{"formula": "Ca2Ge7O16 (201)", "sg": "P-4b2", "case": "terminated by O over GeO, O, O and GeO, from the bulk band edges", "xc": "HSE06 hybrid DFT", "electron affinity (EA) [eV]": 3.28}
{"formula": "Na2CuV2O4F6·2H2O (100)", "sg": "P21/c", "case": "terminated by F over Na", "xc": "r2SCAN meta-GGA", "isotropic surface stress f (tensile positive) [N/m]": -0.2}
{"formula": "erbium iron silicide Er3FeSi3", "sg": "C2/m", "case": "(20-1) face, terminated by Er over Er2Si", "xc": "r2SCAN meta-GGA", "E_surf [J m⁻²]": 1.14}
{"formula": "Sm3Tl5 intermetallic", "sg": "Cmcm", "case": "(111) face, terminated by Tl over Tl and Sm", "xc": "r2SCAN meta-GGA", "isotropic surface stress f (tensile positive) [N/m]": 1.1}
{"formula": "copper selenophosphate (110)", "sg": "I-42m", "case": "terminated by Se over 2 Cu, from the bulk band edges", "xc": "r2SCAN meta-GGA", "E_vac − E_VBM [eV]": 5.55}
{"formula": "GeIrSe", "sg": "P21", "case": "N on the Se site, Wyckoff position 2a (0.34, 0.26, 0.94)", "xc": "r²SCAN with HSE06 band edges", "remark": "further charges may be stable", "acceptor ionization energy (−1/0) [eV]": 0.26, "(−1/0) level's depth below the conduction band minimum [eV]": 1.10}
{"formula": "calcium mercury bromide CaHg3Br8", "sg": "R-3m", "xc": "r²SCAN+rVV10", "computed SOC-corrected minimum direct gap [eV]": 1.89}
{"formula": "manganous ferrocyanide (11-20)", "sg": "P-31m", "case": "terminated by N (out of C2N) over a half layer of C, 2 N, 2 C (out of C2N) and Mn2Fe", "xc": "r2SCAN meta-GGA", "sphere-integrated magnetic moment of the topmost manganese atoms [μB]": 3.92}
{"formula": "Mg2SiSe4", "sg": "Pnma", "case": "Se vacancy, on the 8d position, fractional coordinates 0.17, 0.52, 0.25", "xc": "HSE06 hybrid DFT", "remark": "further charges may be stable", "(+1/+2) level relative to the valence band maximum [eV]": 0.99, "(+1/+2) level's depth below the conduction band minimum [eV]": 2.07, "(0/+1) level relative to the valence band maximum [eV]": 1.18, "donor ionization energy (0/+1) [eV]": 1.88}
{"formula": "strontium scandium iridium oxide Sr2ScIrO6", "sg": "C2/m", "case": "(20-1) face, terminated by Sc over 2 O", "xc": "r2SCAN meta-GGA", "vacuum work function [eV]": 2.14}
{"formula": "Sr6YAl(BO3)6", "sg": "R-3", "case": "Be on the B site", "xc": "DD-RSH-CAM", "(0/+1) level relative to the valence band maximum [eV]": 2.76, "donor ionization energy (0/+1) [eV]": 6.14, "acceptor ionization energy (−1/0) [eV]": 2.94, "(−1/0) level's depth below the conduction band minimum [eV]": 5.96}
{"formula": "CaSn2F6", "sg": "P-1", "xc": "HSE06 hybrid DFT", "computed Eg (monolayer) [eV]": 4.96}
{"formula": "calcium germanide Ca3Ge4", "sg": "P63/m", "case": "Ca vacancy, 2a site, fractional coordinates 0, 0, 0.25, growth limit where the defect forms most readily", "xc": "r²SCAN with HSE06 band edges", "defect formation energy E^f for a mid-gap Fermi level [eV]": 1.58}
{"formula": "Ge3Si13", "sg": "P1", "case": "Sn on the Ge site, 1a site, fractional coordinates 0.5, 0.82, 0.06, growth limit where the defect forms most readily", "xc": "r²SCAN with HSE06 band edges", "defect formation energy E^f for a mid-gap Fermi level [eV]": 0.51}
{"formula": "iron diarsenide (101)", "sg": "Pnnm", "case": "terminated by As over Fe, from the bulk band edges", "xc": "HSE06 hybrid DFT", "electron affinity (EA) [eV]": 3.80}
{"formula": "B1 strontium monoxide", "case": "S on the O site, defect formation energy minimized over growth conditions", "xc": "r²SCAN with HSE06 band edges", "remark": "further charges may be stable", "defect formation energy E^f for a mid-gap Fermi level [eV]": 1.64}
{"formula": "lanthanum scandium copper silicide LaScCu2Si2", "sg": "P-3m1", "case": "(0001) face, terminated by a half layer of La over Si", "xc": "r2SCAN meta-GGA", "surface relaxation Δz of the outer La atoms (relative to the slab center, outward positive) [angstrom]": -0.29}
{"formula": "Ca2CuSi", "sg": "R3m", "xc": "r²SCAN+rVV10", "E_f [eV atom⁻¹]": -0.38}
{"formula": "K4Ho3BiTe8", "sg": "R-3m", "case": "neutral Bi vacancy, Bi-rich", "xc": "r²SCAN+rVV10", "E_f [eV]": 3.66}
{"formula": "magnesium mercury zinc selenide Mg2HgZnSe4", "sg": "I-42m", "case": "Li on the Hg site", "xc": "r²SCAN+rVV10 with HSE06 band edges", "remark": "further charges may be stable", "acceptor ionization energy (−1/0) [eV]": 0.40, "(−1/0) level's depth below the conduction band minimum [eV]": 1.73}
{"formula": "Y2BiO2", "sg": "I4/mmm", "case": "(001) surface, ending in half a plane of Bi over Y", "xc": "r2SCAN meta-GGA", "E_surf [J m⁻²]": 1.00}
{"formula": "Al17O21N3", "sg": "P1", "case": "O vacancy, Wyckoff position 1a (0.84, 0.58, 0.82)", "xc": "r²SCAN with HSE06 band edges", "remark": "further charges may be stable", "zero-phonon line energy E_ZPL for capture of an electron by the defect with charge +1 [eV]": 3.06, "relaxation energy for electron capture in charge state +1 [eV]": 1.42, "avg. phonon energy (e⁻ capture at q = +1) [meV]": 69, "Huang–Rhys factor S (lower bound, electron capture, q = +1)": 20.7, "classical barrier for electron capture by multiphonon emission at a center of charge +1 [eV]": 0.48, "luminescence band maximum for radiative capture of an electron by the defect with charge +1 [eV]": 1.65}
{"formula": "hexagonal trirubidium antimonide", "sg": "P63/mmc", "case": "Rb vacancy, 4f (1/3, 2/3, z) with z = 0.58, growth limit where the defect's ΔHf is lowest", "xc": "r²SCAN+rVV10 with HSE06 band edges", "remark": "further charges may be stable", "formation energy in the 0 charge state with the Fermi level at the valence band maximum [eV]": 0.65, "formation energy in the -1 charge state with the Fermi level at the valence band maximum [eV]": 1.08}
{"formula": "calcium nickel copper silicide Ca2Ni3CuSi2", "sg": "P3m1", "case": "(10-10) face, terminated by CaNiCu over 2 Si and, on the other side, terminated by CaNi2 over 2 Si", "xc": "r2SCAN meta-GGA", "mean surface excess energy per unit area [J m⁻²]": 1.74, "mean tensile surface stress τ (in-plane average) [N/m]": 1.0}